First-principles data

formula, symmetry, case, method, remark, result, measured
NbVRu4Zn2, P4/mmm, -0.5% uniaxial strain along [110], optPBE-vdW, -, DOS within ~0.2 eV of EF 0.640 states/eV per atom; E_strained − E_unstrained 0.293 meV per atom; uniaxial stress (tension positive) -1.321 GPa, -
Mn2Rh3Ge, P-3m1, -, rVV10, -, DOS within ~0.2 eV of EF 0.295 states/eV per atom; spin polarization P close to the Fermi level 74.52 %; Voigt–Reuss–Hill shear modulus 82.90 GPa; Hill-averaged Young's modulus 216.3 GPa; c11 307.9 GPa; c12 134.3 GPa, -
Sr2Pd3MgBi4, P-4m2, -, SevenNet-0 (machine-learned potential), -, ΔHf -0.60 eV per atom, -
MnAl5, P-62m, -, RPA@PBEsol, doubtful: it includes the strain energy of another functional's geometry, ΔHf -0.12 eV per atom, -
Hf3Rh2PdAl3, P-62m, -3% biaxial strain in the (0001) plane, DFT-r2SCAN, -, εzz (z normal to the (0001) plane) 4.538 %, -
CoCu7, Fm-3m, -, EAM (force field), not the ground state, longitudinal sound velocity vl (polycrystalline) 4.784 km s⁻¹; vt (polycrystal) 2.411 km s⁻¹; Debye temperature derived from elastic moduli 354.2 K, -
Ga7As6Sb, R3m, "+3% biaxial strain in the (0001) plane, other dimensions held", DFT-PBEsol, -, E_strained − E_unstrained 19.16 meV per atom; average in-plane stress (σxx + σyy)/2 (tensile > 0) 4.195 GPa, -
Rb2TeCl6, Fm-3m, on the lattice of Rb2TeBr6, r2SCAN0, -, "theoretical direct gap Eg,dir 4.654 eV", -
Sn7S5Se2, C2/m, -, DFT-HSE06, doubtful: it includes the strain energy of another functional's geometry, ΔHf -0.35 eV per atom, -
CrGaB2O6, R-3, -, PET-OMat-S (machine-learned potential), -, cell volume per atom 9.0 A^3/atom, -
Mo2Ni, I4/mcm, "+1.6% biaxial strain in the (001) plane, other dimensions held", DFT-r2SCAN, -, mean nearest-neighbour distance 2.504 Å; shortest Mo–neighbor distance in the first coordination shell 2.560 Å; first-shell Mo bond distance (max.) 2.583 Å, -
MgMo5Se8, F-43m, -, DFT-PBEsol, -, longitudinal sound velocity vl (polycrystalline) 4.734 km s⁻¹; vt (polycrystal) 1.937 km s⁻¹; Debye temperature derived from elastic moduli 236.3 K, -
Gd2CuO4, I4/mmm, -1.6% uniaxial strain along [100], DFT-HSE06, -, theoretical band gap Eg 0.00 eV, unstrained Gd2CuO4 (I4/mmm): optical gap 1.36 eV
S2As2O9, P2_1/c, at 2 GPa, r2SCAN+D3(BJ), doubtful, directionally averaged hole effective mass (harmonic mean) 2.082 m₀, -
Nb4Al3, P6/mmm, -, DFT-PBEsol, -, ΔHf -0.27 eV per atom, -
WSO6, -, 2D sheet, LDA+U, doubtful, electron work function 9.41 eV, -